Computed values

The (1 0 0) face of Ti4Fe (#87) (14.1 Å thin film) was studied in EAM (force field), where its surface energy equals 1.77 J/m².